According to DD-r2SCAN, W on Hf's site in HfZrO4 in Pc (net spin 1 μB at charge -5 and 0 μB at charge -6) (remark: one charge is never the lowest (negative U); the same atoms are lower as another defect; an unsure charge correction; the host itself traps this carrier about as well) has a (-5/-6) charge transition level above the VBM of 5.99 eV and a (-5/-6) charge transition level below the CBM of 0.34 eV.

At the DFT-HSE06 level, the Mn_Ga defect in beta-gallium sesquioxide in C2/m (gallium site having 6 oxygen neighbours, mean distance 2.00 Å, excess of spin-up over spin-down worth 4 μB at charge 0 and 5 μB at charge -1) shows a (0/-1) charge transition level above the VBM of 3.39 eV and a (0/-1) charge transition level below the CBM of 0.82 eV.

At the dielectric-dependent range-separated hybrid r2SCAN level, Ti_ad on free-standing ML GaSe (remark: such values missed their lab check) shows a (+2/+1) charge transition level above the VBM of 0.84 eV, a (+2/+1) charge transition level below the CBM of 2.90 eV and an ε(+2/+1) − E_vac of -5.96 eV.

According to DFT-HSE06, the S_P defect in zinc-blende gallium monophosphide in F4̄3m (remark: a less sure level; this method missed its lab check) has a (+1/0) charge transition level above the VBM of 2.18 eV and a (+1/0) charge transition level below the CBM of 0.08 eV. In experiments on GaP (zincblende, F-43m), the defect level below the conduction band is 0.104 eV (for S, donor, P site) and the defect level below the conduction band is 0.107 eV (for S, donor, P site).

At the DFT-HSE06 level, a nearest-neighbor Oᵢ–Ti_In pair in bixbyite diindium trioxide in Ia3̄ (lowest-energy configuration for each charge state) (remark: not checked against measurements) shows a (+1/-1) charge transition level above the VBM of 2.19 eV, a pressure coefficient of ε(+1/-1) − EV of 12 meV/GPa and a pressure dependence of the (+1/-1) level depth below EC, d(EC − ET)/dP of 25 meV/GPa.

According to rev-vdW-DF2, sulfur occupying one molybdenum site in a single layer of 2H-MoS₂ in vacuum with both in-plane lattice constants reduced by 2% (remark: such values missed their lab check) has a (+1/0) charge transition level above the VBM of -0.03 eV, a (+1/0) charge transition level below the CBM of 1.84 eV, an ε(+1/0) − E_vac of -6.10 eV, a (0/-1) charge transition level above the VBM of 1.29 eV, a (0/-1) charge transition level below the CBM of 0.52 eV and an ε(0/-1) − E_vac of -4.77 eV.

According to dielectric-dependent range-separated hybrid r2SCAN, oxygen substituting for sulfur in a free-standing black-phosphorus-like puckered SnS monolayer (remark: one charge is never the lowest in HSE06 (negative U); an unsure charge correction; such values missed their lab check) has a (+2/+1) charge transition level above the VBM of 0.48 eV, a (+2/+1) charge transition level below the CBM of 2.61 eV and an ε(+2/+1) − E_vac of -5.19 eV.

According to DFT-HSE06, C on Si's site next to interstitial H in diamond cubic Si in Fd-3m (in its lowest form at each charge) has a (0/-1) charge transition level above the VBM of 1.09 eV, a pressure coefficient of ε(0/-1) − EV of -12 meV/GPa and a pressure dependence of the (0/-1) level depth below EC, d(EC − ET)/dP of -6 meV/GPa.

According to DFT-r2SCAN, Ti on Ge's site in rutile GeO2 in P42/mnm (net spin 0 μB at charge 0 and 1 μB at charge -1) (remark: one charge would lose its carrier to a band; this method missed its lab check) has a (0/-1) charge transition level above the VBM of 2.95 eV and a (0/-1) charge transition level below the CBM of -0.44 eV.

At the DFT-r2SCAN level, the Re_Si defect in 4H-carborundum (at the k site of Si, total magnetic moment 2 μ_B for q = +1 and 1 μ_B for q = 0) (remark: this method missed its lab check) shows a (+1/0) charge transition level above the VBM of 1.68 eV and a (+1/0) charge transition level below the CBM of 0.92 eV.

At the DFT-r2SCAN level, the Ag_Si defect in β-trisilicon tetranitride (μ_tot(q = 0) = 3 μB, μ_tot(q = -1) = 2 μB) (remark: this method missed its lab check) shows a (0/-1) charge transition level above the VBM of 0.60 eV and a (0/-1) charge transition level below the CBM of 4.39 eV.

According to DFT-HSE06, the N_O defect in a-In-Ga-O (In/Ga = 1/2) (on a host O site, original nearest neighbours Ga (1.84 Å), Ga (1.88 Å) and In (2.17 Å)) (remark: a learned potential made the glass; not checked against measurements, and a related check on crystals missed; one site in one model; includes a lasting rearrangement of the glass) has a (+1/-1) charge transition level above the VBM of 1.92 eV.

According to DFT-HSE06, the Mo_C defect in cubic diamond (carbon) (μ_tot(q = +1) = 1 μB, μ_tot(q = 0) = 2 μB) has a (+1/0) charge transition level above the VBM of 0.79 eV and a (+1/0) charge transition level below the CBM of 4.51 eV.

At the DFT-HSE06 level, the Naᵢ defect in cuprite red copper oxide (remark: a lower state may be missing; spin-orbit coupling matters here, and is left out; the carriers may be the host's own; this method missed its lab check) shows a (+1/0) charge transition level above the VBM of 1.72 eV and a (+1/0) charge transition level below the CBM of 0.32 eV.

At the r2SCAN with HSE06 band edges level, the Clᵢ defect in baddeleyite (zirconium(IV) oxide) (remark: a lower state may be missing; a charge may not be stable; the host's gap may be too narrow) shows a (+1/0) charge transition level above the VBM of 1.79 eV, a (+1/0) charge transition level below the CBM of 3.42 eV, a (0/-1) charge transition level above the VBM of 1.89 eV and a (0/-1) charge transition level below the CBM of 3.32 eV.

According to PBEsol on r2SCAN geometries, an Ru atom dissolved interstitially in amorphous SiOCN with 11% H content (energetically preferred site of each cell, arithmetic mean over cells) (remark: not checked against measurements; the glass is a bond-switching model; this method may prefer other sites) has a (+1/0) charge transition level above the VBM of 0.83 eV and a (0/-1) charge transition level above the VBM of 2.54 eV.

At the DFT-HSE06 level, interstitial F in wurtzite GaN in P63mc (remark: a lower state may be missing; the host's gap may be too narrow; this method missed its lab check) shows a (+1/-1) charge transition level above the VBM of 0.73 eV and a (+1/-1) charge transition level below the CBM of 2.49 eV.

According to r2SCAN with HSE06 band edges, the Br_O defect in anatase titanium(IV) oxide in I4₁/amd (remark: the host's gap is unsure; this method missed its lab check) has a (+5/+3) charge transition level above the VBM of 1.11 eV, a (+5/+3) charge transition level below the CBM of 2.53 eV, a (+3/+1) charge transition level above the VBM of 1.46 eV and a (+3/+1) charge transition level below the CBM of 2.17 eV.

At the DFT-HSE06 level, the Clᵢ defect in alpha-aluminium trifluoride (remark: a lower state may be missing; the carriers may be the host's own; a charge may not be stable; the host's gap may be too narrow; the guest may have taken a host atom's site; this method missed its lab check) shows a (+3/+1) charge transition level above the VBM of 1.36 eV and a (+3/+1) charge transition level below the CBM of 9.18 eV.

At the DFT-r2SCAN level, interstitial Zn in amorphous CaMgSi₂O₆ (energetically preferred site of each cell, arithmetic mean over cells) (remark: not checked against measurements; a learned potential made the glass) shows a (+2/0) charge transition level above the VBM of 3.29 eV.

At the HISS level, a nearest-neighbor Hᵢ–Zr_Hf pair in monoclinic hafnium(IV) oxide in P2₁/c (total magnetization (μB): 1 for q = 0, 0 for q = -1, metastable minimum for q = 0) (remark: one charge is never the lowest (negative U); this method missed its lab check) shows a (0/-1) charge transition level above the VBM of 3.22 eV and a (0/-1) charge transition level below the CBM of 3.35 eV.

According to r2SCAN+rVV10, Cr on W's site beside O on Se's site in free-standing monolayer 2H-WSe2 (remark: such values missed their lab check) has a (0/-1) charge transition level above the VBM of 1.21 eV, a (0/-1) charge transition level below the CBM of 0.49 eV, an ε(0/-1) − E_vac of -4.13 eV, a (-1/-2) charge transition level above the VBM of 2.36 eV, a (-1/-2) charge transition level below the CBM of -0.66 eV and an ε(-1/-2) − E_vac of -2.98 eV.

At the DFT-HSE06 level, O_i in a-InGaZnO₄ (quench rate 3 K/ps) (at a site where it rests at charge 0 as a peroxide ion, with O bonded to Zn at 2.08 Å, Ga at 2.20 Å, Zn at 2.21 Å, and O bonded to Ga at 1.93 Å, In at 2.20 Å) (remark: a learned potential made the glass; not checked against measurements, and a related check on crystals missed; one site in one model) shows a (0/-2) charge transition level above the VBM of 1.78 eV.

At the DFT-HSE06 level, Au on S's site in free-standing monolayer 1T-SnS2 (remark: depends on the cell's size; such values missed their lab check) shows a (0/-1) charge transition level above the VBM of 2.55 eV, a (0/-1) charge transition level below the CBM of -0.02 eV and an ε(0/-1) − E_vac of -4.89 eV.

At the rev-vdW-DF2 level, W on Zr's site in free-standing monolayer 1T-ZrS2 (remark: such values missed their lab check) shows a (+2/+1) charge transition level above the VBM of 0.20 eV, a (+2/+1) charge transition level below the CBM of 0.94 eV, an ε(+2/+1) − E_vac of -6.40 eV, a (+1/0) charge transition level above the VBM of 0.57 eV, a (+1/0) charge transition level below the CBM of 0.57 eV and an ε(+1/0) − E_vac of -6.02 eV.

At the DFT-HSE06 level, the in-layer H interstitial defect in free-standing ML 1T-PtSe₂ (remark: the same atoms are lower as another defect; a charge is only barely stable; such values missed their lab check) shows a (+1/0) charge transition level above the VBM of 0.04 eV, a (+1/0) charge transition level below the CBM of 1.94 eV and an ε(+1/0) − E_vac of -6.10 eV.

According to DD-RSH-CAM, the Sn_Si defect in disilicon dinitride oxide (Si₂ON₂) in Cmc2₁ (remark: the host's gap may be too wide) has a (0/-2) charge transition level above the VBM of 5.89 eV and a (0/-2) charge transition level below the CBM of 2.22 eV.

At the r2SCAN+rVV10 level, chlorine ad-atom on a free-standing single sheet of hexagonal BN (remark: such values missed their lab check) shows a (0/-1) charge transition level above the VBM of 1.74 eV and an ε(0/-1) − E_vac of -4.30 eV.

At the r2SCAN+rVV10 with HSE06 band edges level, the Na_As defect in diarsenic triselenide (As₂Se₃) in C2/m (Wyckoff position 4i, 3-fold coordinated by Se, average bond length 2.47 Å) (remark: this method missed its lab check) shows a (0/-2) charge transition level above the VBM of 0.21 eV and a (0/-2) charge transition level below the CBM of 0.85 eV.

According to DFT-HSE06, Sb on Zn's site in wurtzite ZnO in P63mc (in its lowest form at each charge) (remark: not checked against measurements) has a (+3/+1) charge transition level above the VBM of 1.55 eV, a pressure coefficient of ε(+3/+1) − EV of -26 meV/GPa and a pressure dependence of the (+3/+1) level depth below EC, d(EC − ET)/dP of 42 meV/GPa.

According to dielectric-dependent range-separated hybrid r2SCAN, single S vacancy in a freestanding 1T-PtS₂ monolayer (remark: such values missed their lab check) has a (+1/0) charge transition level above the VBM of 0.74 eV, a (+1/0) charge transition level below the CBM of 2.42 eV, an ε(+1/0) − E_vac of -6.52 eV, a (0/-1) charge transition level above the VBM of 2.35 eV, a (0/-1) charge transition level below the CBM of 0.81 eV and an ε(0/-1) − E_vac of -4.91 eV.

At the r2SCAN+rVV10 with HSE06 band edges level, the H_S defect in wurtzite cadmium monosulfide (remark: this method missed its lab check) shows a (+1/-1) charge transition level above the VBM of 2.01 eV and a (+1/-1) charge transition level below the CBM of 0.22 eV.